DFT results

compound & case & theory & remark & energy of the transition state less that on the clean surface, both relative to the gas [eV] \\
\hline
reaction Pt(CH3)2(CO)2* → Pt(CH3)(CO)2* + CH3* on Si-terminated PtSi(011) (axes b < a < c) precovered with 5.7 Cl per nm² & periodic surface cell of 1.58 square nanometres & optB88-vdW//rev-vdW-DF2 & the same calculation in rev-vdW-DF2 missed its lab check on clean surfaces' barriers; it binds differently on the clean surface & 2.40 \\
reaction Ru(CH2CHCHCH2)(PhEt)* + O* → Ru(cyclo[C(CH2CH2)CHCHCHCHCH])(CH2CHCHCH2)* + OH* on Ru(10-15) precovered with 5.9 O per nm² & 1.69 nm² cell, PhEt: ethylbenzene & rev-vdW-DF2 & this method missed its lab check on clean surfaces' barriers; the layer rearranges into a higher form than its reference, and a lower one may exist; the search may have missed a lower arrangement of the layer; the clean surface's cell may differ in width; the clean surface's value is doubtful; further bonds break past the saddle & 1.97 \\
O$_2$(ads) → 2 O(ads) on the Rh(111) surface with a preadsorbed Me-amd coverage of 2.5 nm⁻² & 1.57 nm² cell, Me-amd: N,N'-dimethylacetamidinate & RPBE//rev-vdW-DF2 & the clean surface's value is doubtful; the clean surface's cell may differ in width & -0.15 \\
reaction Ir(EtCp)(cod)* → Ir(cyclo[C(CHCH3)CHCHCHCH])(cod)* + H* on Ir(211) precovered with 7.7 NH per nm² & 1.82 nm² cell, cod: 1,5-cyclooctadiene & r2SCAN+rVV10//rev-vdW-DF2 & the same calculation in rev-vdW-DF2 missed its lab check on clean surfaces' barriers; the clean surface was searched harder than the layer; it binds differently on the clean surface & 4.49 \\
the reaction SiH3N(CH3)2* → SiH2N(CH3)2* + H* on Si-terminated tetragonal WSi2(112) precovered with 14.5 Si per nm² & 1.24 nm² cell & r2SCAN+rVV10//rev-vdW-DF2 & the same calculation in rev-vdW-DF2 missed its lab check on clean surfaces' barriers; the search may have missed a lower arrangement of the layer; it binds differently on the clean surface & 0.57 \\
reaction CoCp(CO)2* → Co(CO)2* + (Cp)* on Si-terminated CoSi2(111) precovered with 6.1 Co per nm² & periodic surface cell of 1.49 square nanometres & rev-vdW-DF2 & this method missed its lab check on clean surfaces' barriers; DFT didn't follow the whole path; the clean surface's value is doubtful & -1.54 \\
Ir(CH$_2$CHCH)* → Ir* + CH$_2$CHCH* step on an IrAl(110) surface terminated by both Al and Ir and precovered with 5.9 Al(CH$_3$) per nm² & periodic surface cell of 1.02 square nanometres & optB88-vdW//rev-vdW-DF2 & the same calculation in rev-vdW-DF2 missed its lab check on clean surfaces' barriers; the clean surface was searched harder than the layer; the saddle is mainly another motion than the bond's breaking & 0.00 \\
elementary step RhCl(CO)$_2$* → Rh(CO)$_2$* + Cl* on RhAl(110) (Al/Rh termination, CH$_3$CH(CH$_2$)CH$_3$ precoverage 3.0 nm⁻²) & periodic surface cell of 1.01 square nanometres & rev-vdW-DF2 & this method missed its lab check on clean surfaces' barriers; the clean surface's value is doubtful & 0.15 \\
the reaction Si3H8* → SiH3SiHSiH3* + H* on Co/Si-terminated CoSi(100) precovered with 8.5 Cl per nm² & 1.17 nm² cell & r2SCAN+rVV10//rev-vdW-DF2 & the same calculation in rev-vdW-DF2 missed its lab check on clean surfaces' barriers; the surface itself rearranges; the layer rearranges into a higher form than its reference, and a lower one may exist; the barrier may be too low, as DFT didn't follow the whole path; the slab's lower magnetic state isn't used; it binds differently on the clean surface; the clean surface's value is doubtful & 4.58 \\
H abstraction from (CH$_3$)$_3$CNH$_2$* forming CH$_3$C(CH$_2$)(CH$_3$)NH$_2$* and H* on Mo(110) functionalized with 2.3 acac per nm² & 1.75 nm² cell, acac: acetylacetonate & optB88-vdW//rev-vdW-DF2 & the same calculation in rev-vdW-DF2 missed its lab check on clean surfaces' barriers; the layer has a lower arrangement that the search missed; the clean surface's cell may differ in width & 0.53 \\
the reaction SiCl2* → SiCl* + Cl* on Si-terminated Mo3Si(110) precovered with 11.8 O per nm² & 1.35 nm² cell & rev-vdW-DF2 & this method missed its lab check on clean surfaces' barriers; the layer has a lower arrangement that the search missed; the saddle has no imaginary mode on a rigid slab; the surface itself rearranges; the layer rearranges into a higher form than its reference, and a lower one may exist & 0.62 \\
dissociation of adsorbed MoO$_2$Br$_2$ into adsorbed MoO$_2$Br and Br on Cl-covered, Si-terminated tetragonal MoSi$_2$(112) (8.1 Cl nm⁻²) & periodic surface cell of 1.24 square nanometres & RPBE//rev-vdW-DF2 & the layer has a lower arrangement that the search missed; the barrier may be far too high, as the path may not begin at the reactant's lowest pose; the saddle has no imaginary mode on a rigid slab; the surface itself rearranges; the layer rearranges into a higher form than its reference, and a lower one may exist; may include a further rebuilding of the surface; it binds differently on the clean surface & 4.75 \\
reaction Cu(P(CH3)3)(Cp)* → Cu(P(CH3)3)* + (Cp)* on Al-terminated θ-CuAl2(001) precovered with 3.3 (Cp) per nm² & periodic surface cell of 1.83 square nanometres & r2SCAN+rVV10//rev-vdW-DF2 & the same calculation in rev-vdW-DF2 missed its lab check on clean surfaces' barriers; the barrier may be far too high, as the path may not begin at the reactant's lowest pose; the surface itself rearranges; the layer rearranges into a higher form than its reference, and a lower one may exist; the search may have missed a lower arrangement of the layer; it binds differently on the clean surface & 1.32 \\
the reaction Ti(N(CH3)2)2Cl2* → Ti(CH3NCH2)(N(CH3)2)Cl2* + H* on Si-terminated C54-TiSi2(111) precovered with 8.8 Si per nm² & 1.36 nm² cell & optB88-vdW//rev-vdW-DF2 & the same calculation in rev-vdW-DF2 missed its lab check on clean surfaces' barriers; it binds differently on the clean surface & 0.43 \\
the reaction Ni(PF3)4* → Ni(PF3)3* + PF3* on Ni/Si-terminated NiSi(111) precovered with 5.2 Cl per nm² & 1.54 nm² cell & r2SCAN+rVV10//rev-vdW-DF2 & the same calculation in rev-vdW-DF2 missed its lab check on clean surfaces' barriers; the barrier may be too high, as the path starts above the reactants' lowest state; the layer rearranges into a higher form than its reference, and a lower one may exist; the search may have missed a lower arrangement of the layer; the clean surface was searched harder than the layer & 0.99 \\